Computed values

| Formula | Space group | Theory | Remark | Result |
|---|---|---|---|---|
| delafossite CuO2Y | R-3m, rhombohedral | DFT (r2SCAN) | - | average high-frequency dielectric constant 4.633; n_∞ (orientational average) 2.152; birefringence Δn (n_e − n_o) -0.157 |
| BrCs2IO8 | I-4m2, tetragonal | DFT (PBEsol) | - | average high-frequency dielectric constant 2.609; n_∞ (orientational average) 1.615; birefringence Δn (n_e − n_o) -0.013 |
| BaMgP2Sr | Cmc2_1, orthorhombic | DFT (PBEsol) | doubtful | average high-frequency dielectric constant 8.520; n_∞ (orientational average) 2.919 |
| CsI5In4 | I4/m, tetragonal | DFT (r2SCAN) | - | average high-frequency dielectric constant 5.311; n_∞ (orientational average) 2.304 |